We ran r²SCAN+rVV10 on the reaction Ga-O + H2O → Ga-OH + H-O of one molecule with one Ga-O bond in amorphous InGaZnO₄ network (at one 1.87 Å bond picked as typical, with the attacked Ga bonded to 5 O, and the leaving O to 1 Ga, 2 Zn and 1 In at angles of 103°, 106° and 131° to the bond) (remark: a learned potential made the glass; other bonds change too; rough, as the saddle's unstable mode wasn't resolved; the attacked bond doesn't fully break) and found that its ZPE correction to the barrier measured from the separated reactants (free gas and empty glass) is 0.10 eV. When the etch step (*O)SiF3 + HF(g) + HF(g) → *OH + HF(g) + SiF4(g) (HF breaking the last Si-O back bond, with a second HF as the proton's relay; once the site has reacted with 2 HF) on α-cristobalite SiO₂(101) with 4.9 × 10¹⁴ NH₂ cm⁻² (1.63 nm² cell) is calculated with r²SCAN+rVV10 (remark: the surface is metastable, as it has a lower form), the ZPE correction to ETS (referenced to the separated reactants) is 0.08 eV and the zero-point contribution to ΔE_rxn from separated reactants to separated products is 0.07 eV. We ran r²SCAN+rVV10 on the ligand transfer F* + Al(CH3)3 → CH3* + AlF(CH3)2, which hands CH3 to a top Y atom (originally bonded to 3 O and 3 F) on bixbyite-structure Y₂O₃(111) fluorinated to 3.1 F per nm² (1.94 nm² cell) (remark: the saddle may be that of another motion) and found that its ZPE(TS) − ZPE(separated reactants) is 0.02 eV.